transition-state theory on optB88-vdW//r²SCAN+rVV10 predicts that the reaction [C4H10O2Si]H* + Ru(EtCp)2 → [C4H10O2Si]Ru(EtCp)* + EtCpH (Ru(EtCp)2 = bis(ethylcyclopentadienyl)ruthenium) at a full inhibitor layer of butyltrihydroxysilane (bound by Si(nBu)(OH)3 + H* → SiC4H11O2* + H2O; 2.8 per nm²) on a-SiO2 with a surface OH coverage of 4.1 per nm² (1.45 nm² surface unit cell, gas-phase pressure of 10 Pa) (remark: not checked against measurements; one patch of a glass that a learned potential made; the slab has a lower form; with estimated vibrations) has a log10 k_des (k_des in s⁻¹) for the gaseous product at 250 °C of 5.0 and a decadic logarithm of the reaction probability per incident molecule at 250 °C of -14.7.